DD-PBE0 gives N on O's site in amorphous Ga-Zn oxide (Ga:Zn = 1:5) (mean over sites) (remark: a learned potential made the glass; not checked against measurements, and a related check on crystals missed; a single hole may be bound too weakly) a (+/0) thermodynamic transition level below the conduction band edge of 1.74 eV, a (0/-) thermodynamic transition level below the conduction band edge of 1.37 eV, a (+/0) thermodynamic transition level above the valence band edge of 1.86 eV and a (0/-) thermodynamic transition level above the valence band edge of 2.23 eV.
HISS predicts that H interstitial in low-density amorphous InGaZnO4 (5.53 g/cm³) (168-atom model no. 4) (remark: a learned potential made the glass; not checked against measurements; corrected for the glass's own relaxation) has a thermodynamic transition level (+1/-1) below E_C (most favorable site per charge state, only hydride configurations at q = -1) of -0.41 eV and a CTL (+1/-1) depth from the CBM, most stable site at each charge of -0.07 eV.
dielectric-dependent range-separated hybrid r2SCAN predicts that neighbouring O_B + V_N pair in unsupported monolayer h-BN (remark: the conduction band edge is a weakly bound state; an unsure charge correction; such values missed their lab check) has a (-/2-) thermodynamic transition level below the conduction band edge of -0.23 eV.
DD-PBE0 gives the N-for-O substitution in amorphous In-Ga oxide with 2 In to every 1 Ga (O site, first coordination shell in the undefected structure: 2 Ga (1.86, 1.94 Å) + 1 In (2.26 Å)) (remark: a learned potential made the glass; not checked against measurements, and a related check on crystals missed; a single hole may be bound too weakly; one site in one model) a (+/0) thermodynamic transition level below the conduction band edge of 0.43 eV, a (0/-) thermodynamic transition level below the conduction band edge of 1.25 eV, a (+/0) thermodynamic transition level above the valence band edge of 2.72 eV and a (0/-) thermodynamic transition level above the valence band edge of 1.91 eV.
HISS predicts that F_O in amorphous In-Ga-Zn-O (In:Ga:Zn = 5:1:3) (O site with Zn–O bonds of 1.99 and 2.12 Å and In–O bonds of 2.08 and 2.19 Å before substitution) (remark: a learned potential made the glass; not checked against measurements; one site in one model; may include the glass's own relaxation) has a (+/-) thermodynamic transition level below the conduction band edge of -0.61 eV.
HISS predicts that F_O in amorphous In-Ga-Zn-O (In:Ga:Zn = 3:1:2) (O site, first coordination shell in the undefected structure: 2 Zn (1.93, 1.94 Å) + 1 In (2.05 Å)) (remark: a learned potential made the glass; not checked against measurements; one site in one model) has a (+/-) thermodynamic transition level below the conduction band edge of -0.78 eV.
r2SCAN meta-GGA predicts that the N-for-O substitution in amorphous In-Zn oxide with 2 In to every 1 Zn (on a fourfold-coordinated O site with In (2.11, 2.14, 2.16 Å) and Zn (2.39 Å) neighbors in the pristine host) (remark: a learned potential made the glass; not checked against measurements, and a related check on crystals missed; a single hole may be bound too weakly; one site in one model; in a larger cell the conduction band may take its electrons) has a (+/0) thermodynamic transition level below the conduction band edge of 0.08 eV, a (0/-) thermodynamic transition level below the conduction band edge of -0.38 eV, a (+/0) thermodynamic transition level above the valence band edge of 0.82 eV and a (0/-) thermodynamic transition level above the valence band edge of 1.29 eV.
HSE06 hybrid DFT gives N_O in amorphous In-Ga-Zn-O (In:Ga:Zn = 2:3:1) (O site, first coordination shell in the undefected structure: 2 Ga (1.84, 1.87 Å) + 1 In (2.07 Å)) (remark: a learned potential made the glass; not checked against measurements, and a related check on crystals missed; a single hole may be bound too weakly; one site in one model) a (+/0) thermodynamic transition level below the conduction band edge of 1.67 eV, a (0/-) thermodynamic transition level below the conduction band edge of 1.05 eV, a (+/0) thermodynamic transition level above the valence band edge of 1.02 eV and a (0/-) thermodynamic transition level above the valence band edge of 1.64 eV.
HSE06 hybrid DFT gives hydrogen interstitial (H_i) in amorphous Ga2O3 (average over samples) (remark: a learned potential made the glass; not checked against measurements; the RPA puts such levels lower in energy) a thermodynamic transition level (+1/-1) below E_C (most favorable site per charge state, only hydride configurations at q = -1) of -0.16 eV and a CTL (+1/-1) depth from the CBM, most stable site at each charge of 0.00 eV.
r2SCAN meta-GGA gives oxygen vacancy (V_O) in amorphous indium gallium zinc oxide with In:Ga:Zn = 1:1:2 (162-atom model no. 1) (remark: a learned potential made the glass; not checked against measurements; the RPA puts such levels lower in energy; corrected for the glass's own relaxation) a CTL (+2/0) depth from the CBM, most stable site at each charge of -0.15 eV.
r2SCAN meta-GGA predicts that the N-for-O substitution in amorphous In-Zn oxide with 1 In to every 5 Zn (on a fourfold-coordinated O site with Zn (1.90, 1.91, 1.92 Å) and In (2.30 Å) neighbors in the pristine host) (remark: a learned potential made the glass; not checked against measurements, and a related check on crystals missed; a single hole may be bound too weakly; one site in one model; may include the glass's own relaxation; the holes would rather be in the valence band) has a (+/0) thermodynamic transition level below the conduction band edge of 1.00 eV and a (+/0) thermodynamic transition level above the valence band edge of -0.09 eV.
DD-PBE0 gives interstitial O in amorphous In-Ga-Zn oxide (In:Ga:Zn = 1:2:1) (at a site where it rests at charge 0 as a peroxide ion, with O bonded to Ga at 1.89 Å, Zn at 2.09 Å, and O bonded to Zn at 2.03 Å, In at 2.16 Å) (remark: a learned potential made the glass; not checked against measurements, and a related check on crystals missed; one site in one model) a (0/2-) thermodynamic transition level below the conduction band edge of 1.57 eV and a (0/2-) thermodynamic transition level above the valence band edge of 2.38 eV.
HSE06 hybrid DFT predicts that the N-for-O substitution in amorphous In-Ga oxide with 1 In to every 2 Ga (first shell of the O site before the defect is introduced: Ga at 1.83 Å, In at 2.06 and 2.15 Å) (remark: a learned potential made the glass; not checked against measurements, and a related check on crystals missed; a single hole may be bound too weakly; one site in one model) has a (+/0) thermodynamic transition level below the conduction band edge of 0.37 eV, a (0/-) thermodynamic transition level below the conduction band edge of 1.50 eV, a (+/0) thermodynamic transition level above the valence band edge of 2.51 eV and a (0/-) thermodynamic transition level above the valence band edge of 1.39 eV.
HSE06 (relaxed in HSE06) gives H interstitial in amorphous In-Ga-Zn-O (In:Ga:Zn = 1:4:1) (174-atom model no. 5) (remark: a learned potential made the glass; not checked against measurements; the RPA puts such levels lower in energy) a thermodynamic transition level (+1/-1) below E_C (most favorable site per charge state, only hydride configurations at q = -1) of -0.62 eV and a CTL (+1/-1) depth from the CBM, most stable site at each charge of -0.49 eV.
HSE06 (relaxed in HSE06) gives F_O in amorphous In-Ga-Zn-O (In:Ga:Zn = 1:3:6) (at an O site with original Ga–O bonds of 1.87 and 1.95 Å and Zn–O bonds of 1.99 and 2.33 Å) (remark: a learned potential made the glass; not checked against measurements; one site in one model) a (+/-) thermodynamic transition level below the conduction band edge of -0.41 eV.
r2SCAN meta-GGA gives O interstitial in amorphous In-Ga-Zn-O (In:Ga:Zn = 2:1:2) (site relaxing to a peroxide at q = 0, first O: d(O–Zn) = 1.99, 1.99 Å, second O: d(O–Zn) = 1.96 Å, d(O–In) = 2.24 Å) (remark: a learned potential made the glass; not checked against measurements, and a related check on crystals missed; the RPA puts such levels lower in energy; one site in one model) a (0/2-) thermodynamic transition level below the conduction band edge of 0.48 eV.
HSE06 (relaxed in HSE06) predicts that O-site vacancy in 1:1 Ga:Zn amorphous oxide (cation atomic ratio) (162-atom model no. 8) (remark: a learned potential made the glass; not checked against measurements; the RPA puts such levels lower in energy) has a CTL (+2/0) depth from the CBM, most stable site at each charge of -0.14 eV.
HISS gives the F-for-O substitution in amorphous In-Zn oxide with 5 In to every 1 Zn (at the oxygen site whose three bonds to indium measured 2.10, 2.11 and 2.15 Å before defect formation) (remark: a learned potential made the glass; not checked against measurements; one site in one model; may include the glass's own relaxation; the ion has left its site, so it's more like an interstitial near a neutral vacancy; in a larger cell the conduction band may take its electrons) a (+/-) thermodynamic transition level below the conduction band edge of -1.07 eV.
DD-PBE0 gives an O vacancy holding one H in amorphous In-Ga-Zn oxide (In:Ga:Zn = 2:1:1) (mean over sites) (remark: a learned potential made the glass; not checked against measurements; some of its traps are shallow in r2SCAN, and may ionise in a larger cell) a (+/-) thermodynamic transition level below the conduction band edge of -0.50 eV and an E_C − ε(+1/-1) after any downhill hop in each charge state of -0.61 eV.
HSE06 hybrid DFT gives hydrogen interstitial (H_i) in amorphous In2O3 (180-atom model no. 4) (remark: a learned potential made the glass; not checked against measurements; the RPA puts such levels lower in energy; the trap may ionise in a larger cell) a CTL (+1/-1) depth from the CBM, most stable site at each charge of -0.87 eV.
HSE06 (relaxed in HSE06) gives H at an interstitial site in amorphous In-Ga oxide (In:Ga = 1:1 at. ratio) (180-atom model no. 3) (remark: a learned potential made the glass; not checked against measurements; the RPA puts such levels lower in energy) a thermodynamic transition level (+1/-1) below E_C (most favorable site per charge state, only hydride configurations at q = -1) of -1.04 eV and a CTL (+1/-1) depth from the CBM, most stable site at each charge of -0.64 eV.
HISS predicts that interstitial O in amorphous Ga-Zn oxide (Ga:Zn = 2:1) (at a site where it rests at charge 0 as a peroxide ion, with O bonded to Ga at 1.89 Å, Zn at 2.10 Å, and O bonded to Ga at 1.95 Å, Zn at 2.16 Å, Zn at 2.22 Å) (remark: a learned potential made the glass; not checked against measurements, and a related check on crystals missed; a single hole may be bound too weakly; one site in one model; includes a lasting rearrangement of the glass) has a (0/-) thermodynamic transition level below the conduction band edge of 1.69 eV, a (-/2-) thermodynamic transition level below the conduction band edge of 2.43 eV, a (0/-) thermodynamic transition level above the valence band edge of 2.55 eV and a (-/2-) thermodynamic transition level above the valence band edge of 1.81 eV.
r2SCAN meta-GGA gives N on O's site in amorphous In-Ga-Zn oxide (In:Ga:Zn = 2:1:3) (at an O site originally bonded to Zn at 1.98 Å, Zn at 2.02 Å, In at 2.07 Å, In at 2.23 Å) (remark: a learned potential made the glass; not checked against measurements, and a related check on crystals missed; a single hole may be bound too weakly; one site in one model) a (+/0) thermodynamic transition level below the conduction band edge of 0.97 eV, a (0/-) thermodynamic transition level below the conduction band edge of 0.54 eV, a (+/0) thermodynamic transition level above the valence band edge of 0.14 eV and a (0/-) thermodynamic transition level above the valence band edge of 0.56 eV.
HSE06 hybrid DFT gives O at an interstitial site in amorphous In-Zn oxide (In:Zn = 1:3 at. ratio) (at a site where it rests at charge 0 as a peroxide ion, with O bonded to Zn at 2.07 Å, In at 2.28 Å, In at 2.41 Å, and O bonded to Zn at 2.05 Å, Zn at 2.10 Å, In at 2.22 Å) (remark: a learned potential made the glass; not checked against measurements, and a related check on crystals missed; a single hole may be bound too weakly; one site in one model) a (-/2-) thermodynamic transition level below the conduction band edge of 0.79 eV and a (-/2-) thermodynamic transition level above the valence band edge of 1.19 eV.
HSE06 (relaxed in HSE06) predicts that O at an interstitial site in amorphous In-Ga oxide (In:Ga = 3:1 at. ratio) (site with a peroxide local minimum at q = 0, O–cation distances 2.20 Å (In) and 2.24 Å (In) at one end, 1.89 Å (Ga) and 2.14 Å (In) at the other) (remark: a learned potential made the glass; not checked against measurements, and a related check on crystals missed; one site in one model) has a (0/-) thermodynamic transition level below the conduction band edge of 0.34 eV, a (-/2-) thermodynamic transition level below the conduction band edge of 0.85 eV, a (0/2-) thermodynamic transition level above the valence band edge of 1.74 eV, a (0/-) thermodynamic transition level above the valence band edge of 1.99 eV and a (-/2-) thermodynamic transition level above the valence band edge of 1.48 eV.
HISS predicts that N on O's site in amorphous In-Ga-Zn oxide (In:Ga:Zn = 1:1:4) (at an O site originally bonded to Zn at 1.94 Å, Zn at 1.99 Å, Zn at 2.01 Å, Zn at 2.02 Å) (remark: a learned potential made the glass; not checked against measurements, and a related check on crystals missed; a single hole may be bound too weakly; one site in one model; may include the glass's own relaxation; includes a lasting rearrangement of the glass) has a (+/0) thermodynamic transition level below the conduction band edge of 0.96 eV and a (+/0) thermodynamic transition level above the valence band edge of 2.34 eV.